DFT results

Formula	System	Functional	Remark	Result
acetic acid adsorbed on fluorinated β-Ga2O3(010), with 2.9 terminal F and 8.7 bridging F per nm²	coverage 0.73 per nm², intact	r2SCAN+rVV10	the surface is metastable, as it has a lower form	shortest O_ads–Ga_surf bond distance 1.97 angstrom; min. d(H···F), H-bond with the adsorbed molecule's O-H as the donor 1.63 angstrom; largest change in C-O bond length on adsorption -0.060 angstrom; largest change in O-H bond length on adsorption 0.026 angstrom; maximum adsorption-induced C–C bond length change -0.015 angstrom
otherwise bare GaN(10-10) slab with adsorbed methanol	coverage 1.01 per nm², intact	r2SCAN+rVV10	at best metastable, as a reacted form is lower in r2SCAN+rVV10	shortest O_ads–Ga_surf bond distance 2.04 angstrom; largest change in C-O bond length on adsorption 0.029 angstrom; largest change in O-H bond length on adsorption 0.012 angstrom; largest change in C-H bond length on adsorption -0.006 angstrom
O2/GaAs(110), clean surface	coverage 0.74 per nm², intact	r2SCAN+rVV10	a bond of the surface opens	shortest O_ads–Ga_surf bond distance 1.91 angstrom; shortest O_ads–As_surf bond distance 1.87 angstrom; maximum adsorption-induced O–O bond length change 0.297 angstrom
hexafluoroacetylacetone (enol) adsorbed on amorphous InGaZnO4 with 6.9 OH per nm²	coverage 0.86 per nm², intact	r2SCAN+rVV10	one small patch, and a learned potential made the glass; the surface is metastable, as it has a lower form; at best metastable, as a reacted form is lower in r2SCAN+rVV10; a bond of the surface opens	shortest O_ads–Ga_surf bond distance 1.90 angstrom; shortest C_ads–O_surf bond distance 1.42 angstrom; shortest donor-H-to-acceptor distance in O-H···F hydrogen bonds from the surface 1.99 angstrom
adsorbed O atom on the bare (110) surface of In0.5Ga0.5As	coverage 0.69 per nm²	r2SCAN+rVV10	the alloy is an ordered stand-in; a bond of the surface opens	shortest O_ads–Ga_surf bond distance 1.80 angstrom; shortest O_ads–As_surf bond distance 1.80 angstrom